Computed values

| crystal | space group | case | method | result |
|---|---|---|---|---|
| AuLi₃O₃ | P4₂/mnm, #136 | conduction-band electrons | r2SCAN + spin-orbit coupling | thermopower S with 1e+18 carriers/cm³ at room temperature -626 uV/K; thermopower S with 1e+19 carriers/cm³ at room temperature -429 uV/K; thermopower S with 1e+20 carriers/cm³ at room temperature -237 uV/K; thermopower S with 1e+21 carriers/cm³ at room temperature -86 uV/K |
| LN-type zinc metatitanate | - | - | r²SCAN | Zn phonon band center 166 cm-1; Ti phonon band center 316 cm-1; O phonon band center 430 cm-1 |